DFT results

Compound & Symmetry & Theory & Shear modulus of elasticity [GPa] & Elastic modulus (E) [GPa] \\
\hline
AlIrO4 & Cmmm & r2SCAN & 130 & 333 \\
Sn4As3 & R-3m & r2SCAN+rVV10 & 37 & 91 \\
Ni9O14 & P-1 & r2SCAN+U & 72 & 183 \\
BaSrCa$_4$Ru$_8$Si$_8$ & P4/mmm & r2SCAN & 52 & 126 \\
YCu4P2 & P42/mnm & r2SCAN & 59 & 155 \\
CsCu$_2$NbS$_4$ & P222$_1$ & r2SCAN+rVV10 & 16 & 40 \\
Ni$_{17}$Rh$_2$O$_{20}$ & P$\bar{1}$ & r2SCAN & 94 & 244 \\
Ni21B6Sb2 & Fm-3m & r2SCAN & 80 & 214 \\
Sc$_4$TaC$_4$ & C2/m & r2SCAN & 114 & 272 \\
Ti4GaGe & Pmma & r2SCAN & 76 & 191 \\
Co2NiSi6 & Immm & r2SCAN & 86 & 225 \\
MgRh$_2$Ga & P4/mmm & r2SCAN & 90 & 228 \\
Ba$_{24}$Rh(BO$_3$)$_8$P$_7$ & P$\bar{3}$m1 & r2SCAN & 29 & 73 \\
AcSi & Cmcm & r2SCAN & 38 & 93 \\
Ca$_9$Ni$_8$FeO$_{18}$ & C2/m & r2SCAN+U & 78 & 199 \\
Ac$_2$FeAlO$_6$ & Fm$\bar{3}$m & r2SCAN+U & 117 & 292 \\